{"formula": "CrMoCl4F2", "sg": "P4/m", "xc": "r2SCAN with spin-orbit coupling in second variation", "MCA constant K at the r²SCAN level [MJ/m³]": -0.33, "MCA energy per magnetic site at the r²SCAN level [meV]": -0.183, "r2SCAN orbital moment on the atom with the largest magnetic moment [μB]": -0.024}
{"formula": "tetragonal Fe2NiPt", "sg": "No. 119", "xc": "r2SCAN with spin-orbit coupling in second variation", "MCA constant K at the r²SCAN level [MJ/m³]": 1.04, "MCA energy per magnetic site at the r²SCAN level [meV]": 0.110, "r2SCAN orbital moment on the atom with the largest magnetic moment [μB]": 0.055}
{"formula": "rhombohedral TlRuF6", "sg": "No. 166", "xc": "r2SCAN with spin-orbit coupling in second variation", "MCA constant K at the r²SCAN level [MJ/m³]": -0.70, "MCA energy per magnetic site at the r²SCAN level [meV]": -0.563, "r2SCAN orbital moment on the atom with the largest magnetic moment [μB]": -0.030}
{"formula": "orthorhombic MnPdAs", "sg": "No. 62", "xc": "r2SCAN with spin-orbit coupling in second variation", "MCA constant K at the r²SCAN level [MJ/m³]": 0.26, "MCA energy per magnetic site at the r²SCAN level [meV]": 0.078, "r2SCAN orbital moment on the atom with the largest magnetic moment [μB]": 0.003}
{"formula": "hexagonal Mn4SnSb3", "sg": "No. 187", "xc": "r2SCAN with spin-orbit coupling in second variation", "MCA constant K at the r²SCAN level [MJ/m³]": 0.49, "MCA energy per magnetic site at the r²SCAN level [meV]": 0.130, "r2SCAN orbital moment on the atom with the largest magnetic moment [μB]": 0.020}